{"formula": "fergusonite LuNbO₄", "sg": "#15", "case": "uniaxial [010] strain of -1%", "xc": "DFT-PBEsol", "remark": "doubtful", "electron band mass [mₑ]": 1.54}
{"formula": "hexagonal Cl₂HY", "sg": "#194", "case": "uniaxial [1-100] strain of +0.5%", "xc": "GLLB-SC", "electron band mass [mₑ]": 1.47}
{"formula": "monoclinic GeMg₂Pb₃Sn₂Te₈", "sg": "#12", "xc": "DFT (r2SCAN)", "remark": "doubtful", "electron band mass [mₑ]": 0.21}
{"formula": "CTe2", "sg": "Pbcn", "case": "-2.4% biaxial strain in the (001) plane", "xc": "rVV10", "remark": "doubtful: the gap is so narrow that the bands may be inverted", "electron band mass [mₑ]": 0.53}
{"formula": "rhombohedral BiNbO₆Sn₂", "sg": "#146", "case": "uniaxial [11-20] strain of +1.5%", "xc": "hybrid DFT (HSE06)", "remark": "doubtful", "electron band mass [mₑ]": 1.02}
{"formula": "monoclinic O₈SSeTe₂", "sg": "#8", "xc": "DFT-PBEsol", "electron band mass [mₑ]": 0.51}
{"formula": "monoclinic Ag₂GaGeO₆Y", "sg": "#5", "xc": "DFT (r2SCAN)", "electron band mass [mₑ]": 0.47}
{"formula": "monoclinic AlCuMgSe₃", "sg": "#8", "xc": "SG4", "electron band mass [mₑ]": 0.13}
{"formula": "CdI2-type HfSe₂", "case": "uniaxial [1-100] strain of +4.5%", "xc": "rev-vdW-DF2", "electron band mass [mₑ]": 0.41}
{"formula": "rhombohedral P₃RbZn₄", "sg": "#166", "xc": "DFT-PBEsol", "remark": "doubtful: the gap is so narrow that the bands may be inverted", "electron band mass [mₑ]": 0.29}
{"formula": "hexagonal AgAlO₂", "sg": "#194", "case": "+2.25% shear, axes [0001] and [11-20]", "xc": "DFT-PBEsol", "electron band mass [mₑ]": 0.49}
{"formula": "monoclinic CdCl₂Ge₂O₂", "sg": "#12", "xc": "DFT (LDA)", "electron band mass [mₑ]": 0.55}
{"formula": "orthorhombic BaF₁₀Ga₂Sr", "sg": "#44", "xc": "DFT (r2SCAN)", "electron band mass [mₑ]": 0.58}
{"formula": "tetragonal Ge₄Se₃SnTe₂", "sg": "#107", "xc": "DFT (LDA)", "electron band mass [mₑ]": 0.17}
{"formula": "rhombohedral Br₅CuLi₄", "sg": "#160", "xc": "SCAN", "electron band mass [mₑ]": 0.39}
{"formula": "C2H3As", "sg": "Cmc21", "xc": "vdW-DF2", "electron band mass [mₑ]": 1.49}
{"formula": "triclinic AsIS", "sg": "#2", "xc": "AK13", "electron band mass [mₑ]": 0.67}
{"formula": "triclinic C₄H₁₂F₄O₂Se₂Sn₂", "sg": "#2", "case": "under 1.5 GPa", "xc": "rVV10", "electron band mass [mₑ]": 1.35}
{"formula": "BeHg2Se2Te", "sg": "P3m1", "xc": "hybrid DFT (HSE06)", "electron band mass [mₑ]": 0.06}
{"formula": "Al2PAs", "sg": "P1", "xc": "DFT-PBEsol", "electron band mass [mₑ]": 0.30}
{"formula": "Cu2CdSiSe3Te", "sg": "Cm", "xc": "PBEsol+U", "electron band mass [mₑ]": 0.10}
{"formula": "AgZnGaS3", "sg": "Cm", "case": "+2% biaxial strain in the (001) plane", "xc": "mBJ", "electron band mass [mₑ]": 0.28}
{"formula": "orthorhombic CdClCs₂I₃", "sg": "#71", "xc": "mBJ", "electron band mass [mₑ]": 0.58}
{"formula": "monoclinic LaO₈Ta₂Y", "sg": "#5", "xc": "mBJ", "remark": "doubtful", "electron band mass [mₑ]": 3.36}
{"formula": "C10H10F4N2Pt", "sg": "C2/m", "xc": "rVV10", "electron band mass [mₑ]": 1.74}
{"formula": "monoclinic HfO2", "sg": "P21/c", "xc": "LMBJ", "electron band mass [mₑ]": 1.54}
{"formula": "monoclinic F₈NiSn₂Sr", "sg": "#10", "case": "keeping the SrCo₂NiF₈ lattice", "xc": "DFT (r2SCAN)", "electron band mass [mₑ]": 0.76}
{"formula": "monoclinic CdKLiS₂", "sg": "#12", "xc": "DFT (LDA)", "electron band mass [mₑ]": 0.26}
{"formula": "Sc2Ga4AlInO12", "sg": "C2", "case": "+2% uniaxial strain along [100], other dimensions held", "xc": "GLLB-SC", "remark": "doubtful: the differences between the cells may be largely numerical noise or rounding", "electron band mass [mₑ]": 0.39}
{"formula": "monoclinic Bi₄SSeTe₄", "sg": "#12", "case": "C2/m ordered phase, 100% dissimilar pairs", "xc": "rev-vdW-DF2", "electron band mass [mₑ]": 0.12}
{"formula": "orthorhombic Mg₃Se₂Te₂Zn", "sg": "#25", "xc": "DFT-PBEsol", "electron band mass [mₑ]": 0.17}
{"formula": "monoclinic Al₂B₂P₃Sb", "sg": "#8", "xc": "GAM", "electron band mass [mₑ]": 0.37}